First-principles data

crystal	space group	case	method	remark	result	observed
Zn2Cr3O8(100) surface	C2/m, no. 12	4.7 Å thick film	rMS-RPBEl	-	magnetic moment per atom 0.46 Bohr magnetons per atom	-
LaAgSeTe	R-3m	(11-20) surface, 7.1 Å film	HISS	-	conduction band minimum below the vacuum level 2.84 eV	-
SnGeSiO6	P312	(11-20) surface, 7.2 Å film	HSE06	doubtful: the cells may differ in a second way, such as a distortion that only some of them made, so their differences needn't come from the stated change	calculated E_gap 3.71 eV	-
KUF6(11-20) surface	R-3, no. 148	11.5 Å thick film	EV93	-	largest on-site spin moment 1.075 Bohr magnetons	-
MnRh2TeO8	P2/m	-	r2SCAN	-	length of lattice vector a 4.478 Å; b-axis lattice constant 6.131 Å; length of lattice vector c 4.586 Å	-
CoZnSn	-	(100) film, about 10 Å thick (on the ordered crystal's own axes), with Mn for the outermost Co	PBEsol	-	mean nearest-neighbour (NN) spacing 2.470 Å; geometric thickness (center to center of the outermost atoms) 8.887 Å; separation between a replacement atom and the closest atom in the rest of the thin film 2.449 Å	-
CaBi(10-10) surface	P6_3/mmc, no. 194	4.2 Å thick film	MACE-MPA-0 (machine-learned potential)	-	E_surf 0.49 J/m²	-
Zn3V2O8	Cmce	Fe substituting for Zn (site 1 of 2), 1 in 6	HSE06	-	substitution energy -0.39 eV	-
HfSn3O8	Cm	neutral Sn vacancy (site 3 of 3), 36-atom cell	r2SCAN+D3(BJ)-ATM	-	total magnetization of the cell 4 Bohr magnetons; largest on-site spin moment 0.842 Bohr magnetons	-
Sc3HfAl8	P3m1	-	r2SCAN	-	length of lattice vector a 5.294 Å; length of lattice vector c 8.754 Å	-
HgS	P4_2/mnm, no. 136	-	r2SCAN	-	length of lattice vector a 7.213 Å; length of lattice vector c 4.227 Å; density 7.027 g/cm^3; mean nearest-neighbour (NN) spacing 2.518 Å; average distance between Hg and its 4 nearest neighbours 2.579 Å	HgS (alpha, P3121): density 8.1 g/cm³ (298 K)
Nb2V3Rh	P63/mmc	Zr substituting for Nb, 1 in 12	optB88-vdW	-	average DOS within approximately ±0.4 eV of the Fermi level 1.139 states/eV per atom	-
RbAlS2(110) surface	Ama2, no. 40	7.8 Å thick film	N12	-	conduction band minimum below the vacuum level 2.35 eV	-
Mn3Fe2Ge3	P63/mcm	Os substituting for Fe, 1 in 8	HSE06	-	average DOS within approximately ±0.4 eV of the Fermi level 0.314 states/eV per atom; spin polarization near EF -6.86 %; total magnetization of the cell 64.58 Bohr magnetons; largest on-site spin moment 4.021 Bohr magnetons	-
Rh5Cu(110) surface	P4/mmm, no. 123	7.6 Å thick film	r2SCAN+rVV10+SOC	-	workfunction 5.13 eV	-
La6GeTe5(010) surface	C2/m, no. 12	13.5 Å thick film	r2SCAN	-	E_surf 0.68 J/m²	-
La2PtAl(11-20) surface	R3m, no. 160	13.6 Å thick film	r2SCAN+rVV10	-	average DOS within approximately ±0.2 eV of the Fermi level 0.818 states/eV per atom	-
HfPdSi(10-10) surface	P-62m, no. 189	13.2 Å thick film	r2SCAN+rVV10+SOC	-	workfunction 4.32 eV	-
Cd2Zn3S5	C2, no. 5	-	PBE0	-	calculated widest band gap in the vicinity of the Fermi level 3.394 eV; calculated HOMO-LUMO gap 3.394 eV	-
Zr3IrN	Cmcm, no. 63	Nb dopant on a Zr site (NbZr) (15-fold site), 1 out of 18	r2SCAN	-	length of lattice vector a 3.312 Å; b-axis lattice constant 11.46 Å; length of lattice vector c 8.854 Å; average distance from the impurity site to the 2 nearest atoms 2.248 Å; per-atom volume change ΔV/V0 -0.843 %	-
Ag4Cd2Sn2Te7Se	Cm, no. 8	middle impurity pair	HSE06	-	length of lattice vector a 27.35 Å; b-axis lattice constant 9.131 Å; length of lattice vector c 9.070 Å; shortest Se–Se distance 6.540 Å	-
Ti3Te5	P-1	P substituting for Te (site 4 of 5), 1 in 20	HSE06	-	average DOS within approximately ±0.4 eV of the Fermi level 0.426 states/eV per atom	-
Mg2GeO4(010) surface	Pbam, no. 55	4.5 Å thick film	HISS	-	IP 7.53 eV	-
KCN(010) surface	Cc, no. 9	8.7 Å thick film	HSE12	-	IP 7.55 eV	-